Calculated properties

r2SCAN+D4 run on rhombohedral Ga2AlBAs4(11-20) (R3m), 3.9 Å film finished: surface formation energy = 0.6 J m⁻²
GAM run on orthorhombic BeHg2Te3(100) (Cmc21), 13.1 Å film (remark: doubtful: it includes the strain energy of another functional's geometry) finished: surface formation energy = 0.1 J m⁻²
SevenNet-0 (machine-learned potential) run on tetragonal CaRh2GeP(100) (I4mm), 10.1 Å film finished: surface formation energy = 1.0 J m⁻²
MACE-MPA-0 (machine-learned potential) run on In3Sn (I4/mmm), (100) surface, 7.0 Å film finished: surface formation energy = 0.3 J m⁻²
GGA-PBEsol run on tetragonal NbW8(100) (I4/mmm), 19.0 Å film finished: surface formation energy = 4.3 J m⁻²
GGA-PBEsol run on tetragonal Pb2HfRuO6(100) (I4/m), 11.3 Å film finished: surface formation energy = 1.2 J m⁻²
GGA-PBEsol run on rhombohedral W4Mo3(11-20) (R3m), 6.7 Å film finished: surface formation energy = 3.5 J m⁻²
GGA-PBEsol run on V3Mo (Fm-3m), (110) surface, 8.5 Å film finished: surface formation energy = 2.8 J m⁻²
MACE-MPA-0 (machine-learned potential) run on orthorhombic hafnium germanate(001) (P21212), 11.0 Å film (remark: doubtful: the cell's symmetry or starting geometry may have kept it from a lower structure) finished: surface formation energy = 2.6 J m⁻²
PET-OMat-S (machine-learned potential) run on FeCo6Pd (P3m1), (11-20) surface, 3.8 Å film finished: surface formation energy = 2.2 J m⁻²
HSE run on tetragonal Sc5ZrIn4(101) (P4/mmm), 9.7 Å film (remark: doubtful: it includes the strain energy of another functional's geometry) finished: surface formation energy = 1.4 J m⁻²
r2SCAN+D3(BJ) run on orthorhombic Ba3GeO(001) (Pnma), 7.4 Å film finished: surface formation energy = 0.5 J m⁻²